{"formula": "Au6Sn2Bi3Sb", "sg": "Amm2", "xc": "DFT-HSE06", "DOS near E_F (about ±0.4 eV) [states/eV per atom]": 0.356, "mixing energy relative to Au3SnSb2 and Au3SnBi2 in the I4/mmm structure [meV per atom]": 0.862}
{"formula": "Mg2Zn3S4Te", "sg": "No. 160", "xc": "DFT-HSE06", "calculated direct gap E_g,dir [eV]": 1.143}